Calculations on tetragonal Na4CrO5 [I4, tetragonal] with r²SCAN yield a crystallographic density D_x of 3.13 g/cm^3, a formation energy with respect to competing phases of 34 meV per atom and a cohesive energy per atom of 4.02 eV atom⁻¹.
With r²SCAN, we obtain for tetragonal La4Zn2O [I4/mmm, tetragonal] a crystallographic density D_x of 6.18 g/cm^3, a formation energy with respect to competing phases of 40 meV per atom, a cohesive energy per atom of 4.11 eV atom⁻¹ and a Fermi-level density of states of 0.41 per eV per atom.
Calculations on chalcopyrite MgSiP2 with r²SCAN yield a crystallographic density D_x of 2.28 g/cm^3, a formation energy with respect to competing phases of -77 meV per atom and a cohesive energy per atom of 3.81 eV atom⁻¹. Measurements on MgSiP2 (I-42d) find a density of 2.3 g/cm³ (chalcopyrite, 298 K, X-ray).
Calculations on triclinic VSb3O7 [P-1, triclinic] with r²SCAN+rVV10 yield a crystallographic density D_x of 5.13 g/cm^3, a formation energy with respect to competing phases of 37 meV per atom and a cohesive energy per atom of 4.81 eV atom⁻¹.
Calculations on orthorhombic Ti2B3 [Cmcm, orthorhombic] with r²SCAN yield a crystallographic density D_x of 4.56 g/cm^3, a formation energy with respect to competing phases of 1 meV per atom, a cohesive energy per atom of 6.62 eV atom⁻¹ and a Fermi-level density of states of 0.27 per eV per atom.
With r²SCAN, we obtain for TiZn2Al [P4/mmm] a crystallographic density D_x of 5.79 g/cm^3, a formation energy with respect to competing phases of -13 meV per atom, a cohesive energy per atom of 3.16 eV atom⁻¹ and a Fermi-level density of states of 0.35 per eV per atom.
With r²SCAN+rVV10, we obtain for tetragonal Ta5W4 [I4/mmm, tetragonal] a crystallographic density D_x of 17.97 g/cm^3, a formation energy with respect to competing phases of 7 meV per atom, a cohesive energy per atom of 8.46 eV atom⁻¹ and a Fermi-level density of states of 0.77 per eV per atom.
With r²SCAN, we obtain for Ca4RuO6 [R-3c] a crystallographic density D_x of 4.25 g/cm^3, a formation energy with respect to competing phases of 15 meV per atom and a cohesive energy per atom of 5.56 eV atom⁻¹.
With r²SCAN+rVV10, we obtain for triclinic LuWN2 [P-1, triclinic] a crystallographic density D_x of 14.28 g/cm^3, a formation energy with respect to competing phases of 153 meV per atom and a cohesive energy per atom of 6.87 eV atom⁻¹.
Calculations on hexagonal ordered Hf0.5Ti0.5B2 [P6/mmm, hexagonal] with r²SCAN yield a crystallographic density D_x of 8.11 g/cm^3, a formation energy with respect to competing phases of 12 meV per atom, a cohesive energy per atom of 7.05 eV atom⁻¹ and a Fermi-level density of states of 0.11 per eV per atom.
Calculations on Zn2TiO4 [Imma] with r²SCAN yield a crystallographic density D_x of 5.34 g/cm^3, a formation energy with respect to competing phases of 31 meV per atom and a cohesive energy per atom of 5.05 eV atom⁻¹. Experimentally, Zn2TiO4 (spinel, Fd-3m) has a density of 5.295 g/cm³ (X-ray density).
With r²SCAN, we obtain for orthorhombic Pr2Au3In5 [Cmc21, orthorhombic] a crystallographic density D_x of 10.18 g/cm^3, a formation energy with respect to competing phases of -8 meV per atom and a Fermi-level density of states of 0.40 per eV per atom.
Calculations on tetragonal Sr2RhO4 [I4/mmm, tetragonal] with r²SCAN yield a crystallographic density D_x of 5.93 g/cm^3, a formation energy with respect to competing phases of 13 meV per atom and a Fermi-level density of states of 0.30 per eV per atom.
Calculations on cubic Ca6HfS8 [Fm-3m, cubic] with r²SCAN yield a crystallographic density D_x of 3.11 g/cm^3, a formation energy with respect to competing phases of -8 meV per atom and a cohesive energy per atom of 5.17 eV atom⁻¹.
With r²SCAN+rVV10, we obtain for LaRhSn [P-62m] a crystallographic density D_x of 8.78 g/cm^3, a formation energy with respect to competing phases of -63 meV per atom, a cohesive energy per atom of 5.46 eV atom⁻¹ and a Fermi-level density of states of 0.81 per eV per atom.
With r²SCAN, we obtain for alpha-Si3N4 a crystallographic density D_x of 3.19 g/cm^3, a formation energy with respect to competing phases of -497 meV per atom and a cohesive energy per atom of 6.02 eV atom⁻¹. Measurements on it find a density of 3.2 g/cm³ (α, 300 K) and a cohesive energy of 3993.2 kJ/mol (α).